Computed values

Formula, System, Functional, Remark, Result
InGaZnO4 in the amorphous phase, "Zn atom (neighbours O at 1.96, 2.00, 2.01 and 2.07 Å; nearest metal In at 2.95 Å; 2.26 Å from the defect) at an O vacancy holding one H (charge 0; as H on metal; the missing O was bonded to 2 In, 1 Ga and 1 Zn; nearest metals Ga at 2.1 Å, In at 2.2 Å, Zn at 2.3 Å, In at 2.3 Å and Zn at 3.3 Å)", HSE06 on r²SCAN geometries, not checked against measurements; a learned potential made the glass; the structure isn't a minimum in HSE06; it may ionize in a larger cell; the isotropic part lacks core polarization; this form is never the stable one in HSE06, a_iso(⁶⁷Zn) 22.4 MHz; smallest-magnitude principal value of the ⁶⁷Zn hyperfine tensor 19.0 MHz; ⁶⁷Zn hyperfine principal value (intermediate in magnitude) 19.7 MHz; ⁶⁷Zn hyperfine tensor eigenvalue of greatest magnitude 28.4 MHz
amorphous GaZnO_x (Ga/Zn = 1/5), "Zn atom (neighbours O at 1.87, 1.94 and 2.02 Å; nearest metal Zn at 2.65 Å; 2.05 Å from the defect) at an O vacancy (charge +1; the missing O was bonded to 1 Ga and 3 Zn; nearest metals Zn at 1.4 Å, Zn at 2.1 Å, Zn at 2.2 Å, Ga at 2.3 Å and Zn at 3.4 Å)", HSE06 on r²SCAN geometries, not checked against measurements; a learned potential made the glass; the isotropic part lacks core polarization; this form is never the stable one in HSE06, a_iso(⁶⁷Zn) 185 MHz; smallest-magnitude principal value of the ⁶⁷Zn hyperfine tensor 173 MHz; ⁶⁷Zn hyperfine principal value (intermediate in magnitude) 176 MHz; ⁶⁷Zn hyperfine tensor eigenvalue of greatest magnitude 207 MHz
amorphous Ga-Zn oxide (Ga:Zn = 1:1), "Zn atom (neighbours O at 1.88, 2.03, 2.03 and 2.06 Å; H at 2.00 Å; nearest metal Ga at 2.78 Å; 2.0 Å from the defect) at interstitial H (charge 0; as H on metal; nearest metals Zn at 1.7 Å, Zn at 2.0 Å, Ga at 3.0 Å, Ga at 3.1 Å and Ga at 3.1 Å)", HSE06 on r²SCAN geometries, a learned potential made the glass; the isotropic part lacks core polarization; this form is never the stable one in HSE06, a_iso(⁶⁷Zn) -37.2 MHz; smallest-magnitude principal value of the ⁶⁷Zn hyperfine tensor -28.8 MHz; ⁶⁷Zn hyperfine principal value (intermediate in magnitude) -37.0 MHz; ⁶⁷Zn hyperfine tensor eigenvalue of greatest magnitude -45.9 MHz
amorphous In-Ga-Zn oxide (In:Ga:Zn = 1:3:6), metal with the most spin at an O vacancy holding one H (charge 0; with one electron trapped on metals), HSE06 on r²SCAN geometries, not checked against measurements; a learned potential made the glass; the isotropic part lacks core polarization; such forms are almost never the stable ones; most sites may ionize in a larger cell, isotropic ⁶⁷Zn hyperfine coupling (mean over 5 sites where that is Zn) 374 MHz; isotropic ⁶⁷Zn hyperfine coupling (lowest of 5 sites where that is Zn) 270 MHz; isotropic ⁶⁷Zn hyperfine coupling (highest of 5 sites where that is Zn) 474 MHz; scatter (1σ) of the isotropic ⁶⁷Zn hyperfine coupling (over 5 sites where that is Zn) 81 MHz